Computed values

| formula | space group | case | experiment | theory | mean lattice thermal conductivity at 300 K by the Boltzmann equation in a learned potential [W/(m K)] | lattice thermal conductivity in its best direction at 300 K by the Boltzmann equation in a learned potential [W/(m K)] | lattice thermal conductivity in its worst direction at 300 K by the Boltzmann equation in a learned potential [W/(m K)] | ratio of the best direction's lattice thermal conductivity to the worst's at 300 K by the Boltzmann equation in a learned potential | mean lattice thermal conductivity with one isotope of each element at 300 K by the Boltzmann equation in a learned potential [W/(m K)] | mean width of the phonons, as a share of their frequency, at 300 K by the Boltzmann equation in a learned potential [%] |
|---|---|---|---|---|---|---|---|---|---|---|
| Al₂SiO₅ | P1̄, No. 2 | temperature: 300 | Al2SiO5 (sillimanite, Pnma): thermal conductivity = 9.092 W/(m K) (298 K) | Boltzmann equation in PET-MAD, on a structure that the potential relaxed and DFT didn't | 21.22 | 23.73 | 19.45 | 1.22 | 21.26 | 0.81 |